Simulation summary

Calculations on the tricobalt boride (110) surface (space group I-4, #82) (slab: large) with DFT (r2SCAN) yield an energy of fluorine adsorption with the regularized-restored SCAN (r²SCAN) functional of -0.61 eV.